Computed values

Within transition-state theory on r2SCAN+rVV10, the reaction Si-O + HCl → Si-Cl + H-O of one molecule with one Si-O bond in porous organosilicate glass (SiCOH) with two methyl groups to three Si (modelled as Si27C18O45H54) (at one 1.62 Å bond picked as typical, with the attacked Si bonded to 3 O and 1 C, and the leaving O to 2 Si at an angle of 141° to the bond) (remark: not checked against measurements; the glass is a bond-switching model; rough, as the saddle's unstable mode wasn't resolved; no tunnelling or back reaction) is found to have a log10(A/s⁻¹) at 900 °C (ZPE term included in A) of 11.1. Within transition-state theory on r2SCAN+rVV10, the reaction Si-N + NH3 → Si-NH2 + H-N of one molecule with one Si-N bond in Si36N22C28H54 model of a-SiCN:H at 39 at% H (at one 1.77 Å bond picked as typical, with the attacked Si bonded to 1 N and 3 C, and the leaving N to 3 Si at angles of 113° and 119° to the bond) (remark: not checked against measurements; the glass is a bond-switching model; rough, as the saddle's unstable mode wasn't resolved; no tunnelling or back reaction) is found to have a log10(A/s⁻¹) at 900 °C (ZPE term included in A) of 10.2.